First-principles data

With HSE06 on r²SCAN+rVV10 geometries, we obtain for a (001) superlattice of rutile TiO2 and GeO2 (3 and 1 cation planes in turn, stress-free, space group Amm2) (remark: not checked against measurements) a computed electronic band gap of 3.24 eV.
Calculations on tetragonal HfO₂ (P42/nmc) whose cation sites are 12.5% Gd and 6.25% Si and whose O sites are 3.12% vacant for charge compensation (fully relaxed Hf₂₆Gd₄Si₂O₆₂ supercell, one special quasi-random structure) with hybrid DFT (HSE06) (remark: not checked against measurements; the tetragonal cell is distorted, and is tetragonal only on average; 4f levels left out) yield a computed electronic band gap (counting any defect levels) of 6.03 eV.
Calculations on aluminium triiodide (space group P2₁/c, no. 14) with optB88-vdW//rev-vdW-DF2 (remark: on a k-mesh that can miss the band edges) yield a computed electronic band gap of 2.98 eV.
With HSE06 on r²SCAN+rVV10 geometries, we obtain for tetragonal ZrO₂ (P42/nmc) whose cation sites are 6.25% Y and 3.12% Ti and whose O sites are 1.56% vacant for charge compensation (fully relaxed Zr₂₉Y₂TiO₆₃ supercell, one special quasi-random structure) (remark: not checked against measurements) a computed electronic band gap (counting any defect levels) of 5.31 eV.
With HSE06 on r²SCAN+rVV10 geometries, we obtain for a 180° wall with an (110) wall plane in the polar o-phase (Pca2_1) of Hf₀.₅Zr₀.₅O₂ (with the tetragonal pattern kept and the polar layers in register, cations ordered in planes that alternate along b) (remark: not checked against measurements) a computed electronic band gap (of a single domain, on the supercell's k-mesh) of 5.69 eV, a computed electronic band gap (with the walls, on the supercell's k-mesh) of 5.65 eV, a valence band maximum referenced to the monodomain VBM of 0.04 eV and a ΔEc relative to a single domain of 0.00 eV.
Calculations on rock-salt MgO with 1 Sr for Mg in 16 formula units (stress-free, space group Im-3m) with DD-PBE0 on r²SCAN+rVV10 geometries (remark: not checked against measurements) yield a computed electronic band gap of 7.46 eV.
With DFT (LDA), we obtain for tetragonal (P42/nmc) HfO2 with Ti on 18.8% of the cation sites (stress-free, one quasi-random Hf26Ti6O64 cell) (remark: not checked against measurements; the tetragonal cell is distorted, and is tetragonal only on average) a computed electronic band gap (counting any defect levels) of 2.99 eV.
With HSE06 on r²SCAN+rVV10 geometries, we obtain for the P21/c monoclinic phase of HfO₂ with Dy dopants at 12.5% of cation sites and charge-neutralizing O vacancies at 3.12% of sites (fully relaxed Hf₂₈Dy₄O₆₂ supercell, one special quasi-random structure) (remark: not checked against measurements; 4f levels left out) a computed electronic band gap (counting any defect levels) of 5.30 eV.
With r²SCAN+rVV10, we obtain for monolayer SnSe₂ on monolayer HfSe₂ (parallel, AbC BcA stacking) (stacking sequence read from the bottom up, capital letters denote anions, lattice-matched by strain) (remark: not checked against measurements) a computed electronic band gap of 0.80 eV.
Calculations on wurtzite AlN with In on 8.33% of the cation sites ((0001) film at -3% biaxial strain, one quasi-random Al44In4N48 cell, uniform polarization reversal through the layered hexagonal structure) with HSE06 on r²SCAN+rVV10 geometries yield a computed electronic band gap (at the transition state) of 4.16 eV.
With DFT (PBEsol), we obtain for wurtzite AlN containing 33.3 at.% lanthanum relative to total cations ((0001) epitaxial film, -3% biaxial strain, alloy modeled by one Al₃₂La₁₆N₄₈ SQS) (remark: the same calculation in HSE06 missed its lab check) a computed electronic band gap (counting any defect levels) of 1.85 eV.
Calculations on perovskite SrZrO3 ((001) film at -2% biaxial strain, space group P21/m) with HSE06 on r²SCAN+rVV10 geometries (remark: not checked against measurements) yield a computed electronic band gap of 5.42 eV.